DFT results

1. Rh₃Ta₂ (Fdd2, no. 43), (010) slab, 13.1 Å thick film: LDA DOS within ~0.2 eV of EF 0.907 states/eV per atom
2. FeNa₂Br₄ (Cmmm, no. 65), Cl_Br (5-fold site), 25% Cl doping: TASK M_tot per cell 4 μB, highest spin moment of any atom 3.695 μB
3. orthorhombic perovskite TiCaO₃, Sr_Ca, 1/8 substitution: HSE06 energy of substitution 0.2 eV
4. Ti4VPd3 (P4/mmm): PET-OMat-S (machine-learned potential) (remark: without LO-TO splitting) highest Γ-point phonon frequency 311 1/cm
5. L12 Pt₃Cr (Pm3̄m, no. 221): PBEsol+DMFT largest screened d-shell local moment in the paramagnetic phase 3.358 μB, largest instantaneous d-electron local moment 3.640 μB
6. CoIr (R3̄m, no. 166), (101̄1) slab, 6.8 Å thick film: PBEsol vacuum work function 5.2 eV
7. Zr₇C₂N₅ (P1̄, no. 2), V_Zr (q = 0) (next to 3 C and 3 N), 28-atom supercell, elemental reference states: PET-OMAD-S (machine-learned potential) formation energy 5.6 eV
8. Ca3Cu2Zn2Sb4 (P-3m1), Li substituting for Zn, 1 in 6: r²SCAN unit cell dimension a 4.434 Å, c-axis length 15.68 Å, mean dopant-site bond length (CN = 4) 2.738 Å, relative change in mean atomic volume -0.172 %